Computed values

B4As3P (Cm) was studied in HSE06 hybrid DFT, where its theoretical Eg equals 1.7 eV.
cubic LiZrRhSi (F-43m) was studied in HSE12s, where its theoretical Eg equals 2.1 eV.
orthorhombic GaAl2BP4 (Pmm2) was studied in SOGGA11-X, where its theoretical Eg equals 3.6 eV.
monoclinic MgCu2In2S5 (Cm) was studied in r2SCAN meta-GGA, where its theoretical Eg equals 0.4 eV.